crystal	symmetry	case	functional	result
t-barium tin tetrafluoride	-	+3% strain applied along the [110] axis	PBE+D3(BJ)	strain energy E$_{s}$ 1.793 meV atom⁻¹; σ (uniaxial, tension positive) 1.113 GPa
B2 LuIr	Pm$\bar{3}$m, No. 221	(001) biaxial strain, ε = -0.5%	PET-OMat-S (machine-learned potential)	strain energy E$_{s}$ 0.416 meV atom⁻¹; mean biaxial stress (tension positive) -0.746 GPa
rock-salt YSe	Fm-3m	-3% biaxial strain in the (001) plane	DFT (PBEsol)	average DOS within approximately ±0.2 eV of the Fermi level 0.452 states/eV per atom; Fermi velocity averaged over the Fermi surface 8.878 10⁵ m/s; strain energy E$_{s}$ 35.16 meV atom⁻¹; mean biaxial stress (tension positive) -8.707 GPa
ZrWN$_{2}$	Pmm2, No. 25	-	AM05	average DOS within approximately ±0.2 eV of the Fermi level 0.083 states/eV per atom